At the r²SCAN level, ScLaSr3N4 (P-1) shows a crystal density of 4.77 g cm⁻³, an energy relative to competing phases of 44 meV per atom and a cohesive energy E_c of 4.77 eV per atom. According to r²SCAN, Sn2Ga2Ti (P4/mmm) has a crystal density of 6.64 g cm⁻³, an energy relative to competing phases of 329 meV per atom, a cohesive energy E_c of 3.34 eV per atom and a DOS at the Fermi level of 0.56 per eV per atom. According to r²SCAN, Ga3Cr6CN2 (Cmcm) has a crystal density of 6.67 g cm⁻³, an energy relative to competing phases of 20 meV per atom, a cohesive energy E_c of 4.23 eV per atom and a DOS at the Fermi level of 0.46 per eV per atom. According to r²SCAN+rVV10, Y2Sc2ZrP3 (I4mm) has a crystal density of 4.60 g cm⁻³, an energy relative to competing phases of 42 meV per atom, a cohesive energy E_c of 5.58 eV per atom and a DOS at the Fermi level of 0.49 per eV per atom. According to r²SCAN+U, Ni3HgXeO8 (R-3m) has a crystal density of 5.68 g cm⁻³ and an energy relative to competing phases of 307 meV per atom. According to r²SCAN+rVV10, Hf4S5 (Pca21) has a crystal density of 8.85 g cm⁻³, an energy relative to competing phases of 44 meV per atom, a cohesive energy E_c of 6.40 eV per atom and a DOS at the Fermi level of 0.15 per eV per atom. At the r²SCAN+rVV10 level, ScIn3S6 (C2/m) shows a crystal density of 4.37 g cm⁻³, an energy relative to competing phases of 42 meV per atom and a cohesive energy E_c of 4.15 eV per atom. According to r²SCAN, BiV6P (F4_132) has a crystal density of 8.15 g cm⁻³, an energy relative to competing phases of 92 meV per atom, a cohesive energy E_c of 4.51 eV per atom and a DOS at the Fermi level of 0.39 per eV per atom. According to r²SCAN+rVV10, CuTe (P-3m1) (no spin) has a crystal density of 6.62 g cm⁻³, a cohesive energy E_c of 3.39 eV per atom and a DOS at the Fermi level of 0.393 per eV per atom. When CuTe (Pmmn) is measured, the cohesive energy is 578 kJ/mol (heats of formation). When CuTe (orthorhombic, Pmmn) is measured, the density is 7.09 g/cm³ (298 K). At the r²SCAN level, Tl2BaGeTe4 (P-421c) shows a crystal density of 6.54 g cm⁻³, an energy relative to competing phases of 14 meV per atom and a cohesive energy E_c of 3.11 eV per atom. According to r²SCAN+U, Fe2NiO4 (Imma) has a crystal density of 5.29 g cm⁻³ and an energy relative to competing phases of 34 meV per atom. Measurements on Fe2NiO4 (inverse spinel, Fd-3m) find a density of 5.33 g/cm³ (powder). At the r²SCAN level, Mn2Al5 (P63/mmc) shows a crystal density of 3.97 g cm⁻³, an energy relative to competing phases of 12 meV per atom, a cohesive energy E_c of 3.72 eV per atom and a DOS at the Fermi level of 0.28 per eV per atom. According to r²SCAN+rVV10, Mo2SiO7 (P1) has a crystal density of 4.41 g cm⁻³, an energy relative to competing phases of 47 meV per atom, a cohesive energy E_c of 6.04 eV per atom and a DOS at the Fermi level of 0.19 per eV per atom. According to r²SCAN, Ru2VB (Fm-3m) has a crystal density of 9.48 g cm⁻³, an energy relative to competing phases of 265 meV per atom, a cohesive energy E_c of 6.06 eV per atom and a DOS at the Fermi level of 0.13 per eV per atom. At the r²SCAN level, Cr3La (R-3m) shows a crystal density of 5.88 g cm⁻³, an energy relative to competing phases of 68 meV per atom, a cohesive energy E_c of 3.53 eV per atom and a DOS at the Fermi level of 0.44 per eV per atom. At the r²SCAN level, TaTiAlN4 (C2/m) shows a crystal density of 6.78 g cm⁻³, an energy relative to competing phases of 83 meV per atom and a cohesive energy E_c of 6.49 eV per atom.